Calculated properties

[r2SCAN on r2SCAN+rVV10 geometries] bare Co(0001), surface Co atom (bonded to 9 Co, and to Co of the adsorbate; 0.1 Å below the adsorbate-free surface's top heavy atom; one of 2 alike) beside intact adsorbed CoCp2, coverage 1.19 per nm² (remark: partly dissociated, with a bond stretched by over 18%; at best metastable, as a reacted form is lower): Co Bader charge (ground state) = -0.04 e, final-state Bader charge of Co, including the core-hole charge = -0.15 e, spin magnetic moment localised on the cobalt site in the ground state (GS) = 1.86 μ_B, local spin moment of Co in the presence of the core hole = 0.54 μ_B
[r2SCAN meta-GGA] Si vacancy near the SiO2/SiC (4H) interface on the polar faces, structure model 3, 3.2 Å into the 4H-SiC from interface 1, the Si face, (0001), of 4H-SiC against SiO2, at a site bonded to 4 C, Fermi level at the VBM of 4H-SiC, against Si (remark: one site in one model; not checked against measurements): formation energy of the defect with charge q = -1 = 8.20 eV, formation energy of the defect with charge q = -2 = 9.78 eV, formation energy of the defect with charge q = -3 = 12.21 eV, formation energy of the defect with charge q = -4 = 15.15 eV